Simulation summary

[DFT-r2SCAN] Ba3MgZn8 [P3m1, #156]: V/N = 23.6 Å³/atom
[DFT-r2SCAN] NaLiSnF6 [P-31c, #163]: V/N = 12.9 Å³/atom
[DFT-r2SCAN] W2Ir9Pt [P4/mmm, #123]: V/N = 14.5 Å³/atom
[r2SCAN+rVV10] BaPaAs2 [R-3m, #166]: V/N = 30.0 Å³/atom
[DFT-r2SCAN] CuSc6S5 [C2/m, #12]: V/N = 17.9 Å³/atom
[DFT-r2SCAN] Pd2PtAg5 [Pbam]: V/N = 16.3 Å³/atom
[DFT-r2SCAN] K3ReF8 [P63mc, #186]: V/N = 15.4 Å³/atom
[DFT-r2SCAN] Ac2MgMnS6 [P21/c, #14]: V/N = 22.2 Å³/atom